Computed values

Formula  Case  Theory  Remark  E_TS relative to the gas-phase reactant [eV]
the reaction N2H4* → NH2NH* + H* on Ru(0001) precovered with 5.9 Cl per nm²  1.02 nm² cell  r2SCAN+rVV10//rev-vdW-DF2  the same calculation in rev-vdW-DF2 missed its lab check on clean surfaces' barriers; any barrier to entering the layer is left out  -0.76
reaction Ir(MeCp)(cod)* → Ir(cod)* + (MeCp)* on Ir(111) precovered with 5.0 O per nm²  1.61 nm² cell, cod: 1,5-cyclooctadiene  optB88-vdW//rev-vdW-DF2  the same calculation in rev-vdW-DF2 missed its lab check on clean surfaces' barriers; the barrier may be too high, as the path starts above the reactants' lowest state; any barrier to entering the layer is left out; the saddle is mainly another motion than the bond's breaking  -0.51